First-principles data

trigonal La₃CrAl₃Ge₂ (P31m, trigonal)
functional: MS-B86bl
electronic DOS in a window of about ±0.4 eV centered on the Fermi energy: 0.355 states/eV per atom
spin polarization ratio near the Fermi energy: -8.89 %
largest on-site spin moment: 3.082 μB

Heusler MnCo₂Si (Fm3̄m, cubic), germanium on the cobalt site, 1 in 16
functional: DFT (PBEsol)
electronic DOS in a window of about ±0.4 eV centered on the Fermi energy: 0.440 states/eV per atom
spin polarization ratio near the Fermi energy: 23.56 %
total magnetic moment per cell: 40.81 μB
largest on-site spin moment: 3.010 μB

orthorhombic AuCu₂Zn (F222, orthorhombic)
functional: DFT (PBEsol)
electronic DOS in a window of about ±0.4 eV centered on the Fermi energy: 0.296 states/eV per atom
G_H: 40.60 GPa
isotropic Young's modulus in the Voigt–Reuss–Hill (VRH) scheme: 112.1 GPa
Hill-averaged Poisson ratio: 0.381
longitudinal sound velocity v_l (polycrystalline): 4.164 km/s
polycrystalline transverse sound velocity: 1.828 km/s

tetragonal TaRuPd₂ (P4/mmm, tetragonal), zirconium on the tantalum site, 1 in 8
functional: r2SCAN meta-GGA
electronic DOS in a window of about ±0.4 eV centered on the Fermi energy: 0.660 states/eV per atom

monoclinic V₂W₃N₅ (Cm, monoclinic), antimony on the tungsten site (site 2 of 3), 1 in 9
functional: r2SCAN meta-GGA
electronic DOS in a window of about ±0.4 eV centered on the Fermi energy: 0.235 states/eV per atom

orthorhombic TaW₂SnS₈ (Imm2, orthorhombic)
functional: SOGGA11
electronic DOS in a window of about ±0.4 eV centered on the Fermi energy: 0.208 states/eV per atom

monoclinic TaW₃S₇Se (Cm, monoclinic), antimony on the sulfur site (site 2 of 7), 1 in 14
functional: GFN1-xTB (tight binding)
electronic DOS in a window of about ±0.4 eV centered on the Fermi energy: 0.383 states/eV per atom

cubic Cr₃Al (Pm3̄n, cubic), indium on the aluminum site, 12.5% In
functional: DFT (PBEsol)
electronic DOS in a window of about ±0.4 eV centered on the Fermi energy: 0.676 states/eV per atom

tetragonal ZrPdIn₂ (P4/mmm, tetragonal), neutral zirconium-on-palladium antisite defect, 32-atom cell
functional: HSE06 hybrid DFT
electronic DOS in a window of about ±0.4 eV centered on the Fermi energy: 0.383 states/eV per atom

Pd4GaAl3 (R3), neutral Ga vacancy, 32-atom cell
functional: r2SCAN-L
electronic DOS in a window of about ±0.4 eV centered on the Fermi energy: 0.358 states/eV per atom

orthorhombic Ti₂V₄Co₅Ir (Imm2, orthorhombic)
functional: SOGGA
electronic DOS in a window of about ±0.4 eV centered on the Fermi energy: 1.093 states/eV per atom
spin polarization ratio near the Fermi energy: 37.00 %
largest on-site spin moment: 1.218 μB

tetragonal Mg₄Ag₃In (P4/mmm, tetragonal), cadmium on the indium site, 1 in 4
functional: OFR2
remark: doubtful
electronic DOS in a window of about ±0.4 eV centered on the Fermi energy: 0.261 states/eV per atom